DFT results

Q: What does r2SCAN molecular dynamics give for the recoil ejection of Al from the surface of hydroxylated α-Al₂O₃ (0001) slab with 15.3 bridging OH per square nanometre (momentum imparted along the outward normal to Al lying 1.76 Å below the uppermost atom and held to the surface by 6 Al-O bonds, 1.37 nm² surface cell at 0 K) (remark: not checked against measurements)?
A: The residual outward E_trans of escaped Al(OH)₃ (est., E_recoil = 8.557 eV) is 0.52 eV, the residual outward E_trans of escaped Al(OH)₃ (est., E_recoil = 11.47 eV) is 1.73 eV, the residual outward E_trans of escaped Al(OH)₃ (est., E_recoil = 19.12 eV) is 4.58 eV and the residual outward E_trans of escaped Al(OH)₃ (est., E_recoil = 24.63 eV) is 6.52 eV.